Computed values

Q: What does ωB97M-V/SMD//B3LYP-D4 give for the wet-chemical oxidation of the Ge-Si bond in native-oxide-capped SiGe (Ge(OSiH<sub>3</sub>)<sub>3</sub>-SiH<sub>3</sub> cluster) by aqueous PAA (peracetic acid) (multistep oxidation in 1 M etchant with 3 extra explicit solvent waters) (remark: this method missed its lab check; ωB97M-V's barriers for Ge and SiGe are far above those from measured etch rates)?
A: The gas-phase electronic part of the Gibbs energy barrier at 25 °C is 52.5 kJ/mol, the continuum solvation part of the Gibbs energy barrier at 25 °C is 7.9 kJ/mol, the zero-point part of the Gibbs energy barrier at 25 °C is -4.5 kJ/mol, the thermal enthalpy part of the Gibbs energy barrier at 25 °C is 0.3 kJ/mol and the entropic (-TΔS) part of the Gibbs energy barrier at 25 °C is 0.0 kJ/mol.

Q: What does scalar-relativistic PBE0 give for the Mg–I pair (neutral atoms, isolated) (lowest electronic state found, relative to the separated-atom limit) (remark: not checked against measurements)?
A: The interaction energy (0.2 Å apart) is 11139.8 eV, the interaction energy (0.25 Å apart) is 6874.3 eV, the interaction energy (0.3 Å apart) is 4579.4 eV, the interaction energy (0.35 Å apart) is 3191.0 eV, the interaction energy (0.4 Å apart) is 2259.4 eV and the interaction energy (0.45 Å apart) is 1634.6 eV.

Q: What does HSE06 ΔSCF on r²SCAN+rVV10 geometries give for a C atom (in C12H14Hf; bonded to 3 H and C; 1.1 Å above the adsorbate-free surface's top heavy atom) of the adsorbed product of the step O-H* + O-Hf(MeCp)2(OMe)* → (O)2Hf(MeCp)2* + MeOH (earlier: Hf(MeCp)2Me(OMe) binds at O-H and loses Me as CH4) on (-111)-oriented monoclinic HfO<sub>2</sub> after surface hydroxylation (2.3 × 10¹⁴ terminal and 2.3 × 10¹⁴ bridging OH groups/cm²) (adsorbate coverage of 0.76 per nm²) (remark: its lab check passed, but had no case like this; the product may have lower forms)?
A: The core-level C 1s binding energy (from the vacuum level of the adsorbate-free surface, calibrated to one measured line) is 290.33 eV.

Task: estimate the ωB97M-V/SMD//B3LYP-D4 with no outer waters result for [SiO(C<sub>2</sub>H<sub>2</sub>O<sub>3</sub>)(OH)<sub>2</sub>]2− in water (tetrahedral, singlet, ligand bound by 1 alcohol O; ligand, in any protonation state: glycolate).
Answer: HOMO energy -9.274 eV, LUMO energy (may be a diffuse state) 0.927 eV, continuum solvation energy -855.0 kJ/mol and dipole moment (about the center of mass) 6.18 D

Q: What does B2GP-PLYP-D3(BJ)//ωB97X-D3(BJ) give for the reaction SbHF<sub>2</sub>(g) + e⁻ → SbF<sub>2</sub>⁺(g) + H⁻(g) + e⁻ (remark: not checked against measurements)?
A: The thermochemical threshold energy at 0 K is 10.73 eV.

Q: What does ωB97X-D3(BJ) give for gaseous TeOF4⁺ (doublet, cation of: tetrafluorooxotellurium)?
A: The Hirshfeld charge on the Te atom is 1.18 e, the Hirshfeld charge on the O atom is 0.04 e, the least positive Hirshfeld charge on one F atom is -0.07 e, the most positive Hirshfeld charge on one F atom is -0.04 e, the Hirshfeld spin population on the Te atom is 0.03 and the Hirshfeld spin population on the O atom is 0.95.

Task: estimate the HSE06 ΔSCF on HSE06+D3(BJ) geometries result for the mean line of the regular O atoms inside the amorphous HfO2 in a stack of a-HfO<sub>2</sub>-coated WSe<sub>2</sub> monolayer (remark: one small model of the interface).
Answer: core-level O 1s binding energy (from the valence band maximum of monolayer WSe2, calibrated to one measured line) 529.74 eV

Q: What does HSE give for an O vacancy (charge +1; the missing O was bonded to 3 In and 1 Ga; nearest metals In at 2.1 Å, In at 2.1 Å, Ga at 2.4 Å, In at 2.6 Å and In at 3.6 Å) in amorphous In-Ga oxide (In:Ga = 3:1) (remark: not checked against measurements; a learned potential made the glass; it may ionize in a larger cell)?
A: The energy relative to the mean of the two neighbouring charge states (positive if this form is never stable) is 1.47 eV.

Task: estimate the optB88-vdW//r²SCAN+rVV10 result for the reaction O-H* + Mo(NMe2)4 → O-Mo(NMe2)3* + HNMe2 (Mo(NMe2)4 = tetrakis(dimethylamido)molybdenum) at a full inhibitor layer of aniline (bound by aniline + OH* → C6H6N* + H2O; 4.5 per nm²) on amorphous Al<sub>2</sub>O<sub>3</sub> surface with an OH density of 7.2 nm⁻² (supercell area of 1.11 nm²) (remark: not checked against measurements; from a constrained structure, not a true saddle; its electronic state is in doubt; one patch of a glass that a learned potential made; other bonds change too; the slab has a lower form).
Answer: transition-state energy (relative to the separated reactants) 10.59 eV, activation barrier (from the adsorbed state) 11.46 eV and shift of the transition-state energy by the inhibitor (inhibited less uninhibited surface, each at its best site) 11.82 eV

Q: What does r²SCAN give for a Si dangling bond (backed by two Si and one O) near the interface of HfO2/SiO2 on Si(001) (0.5 Å into the Si from interface 4, the lower (001) face of Si against SiO2, total charge -1, reaction: Si-H + H in a bond of the channel → bare Si + H2) (remark: one path at one site in one model; the bonds that change differ from those named; the products have a lower arrangement; the same calculation in HSE06 missed its lab check)?
A: The energy of the final state relative to the neutral dangling bond alone, H2 in the gas and an electron at the conduction edge of Si is 0.09 eV.

Q: What does ωB97M-V/C-PCM//B3LYP-D4 give for the aqueous Si(OSiH<sub>3</sub>)<sub>2</sub>F-OSiH<sub>3</sub> + H<sub>2</sub>PO<sub>4</sub>⁻ reaction (Si–O cleavage, SiO<sub>2</sub> cluster model) (extra explicit waters: 3, etchant: 1 M, mechanism: associative) (remark: this method missed its lab check)?
A: The Gibbs energy barrier at 25 °C (largest rise from the reactants or any minimum reached first) is 42.4 kJ/mol and the log10 of the Eyring rate per bond in s⁻¹ (25 °C, 1 mol/L of etchant) is 5.4.

Q: What does LDA on r²SCAN+rVV10 geometries give for Ga in place of Al at the 180° domain wall on (10-10) in wurtzite AlN (the zigzag inversion boundary IDB*, charge 0, one defect per 185 Å² of wall) (remark: not checked against measurements)?
A: The binding energy to the wall (positive if they attract) is 0.001 eV and the size of its energy difference between the two domains is 0.000 eV.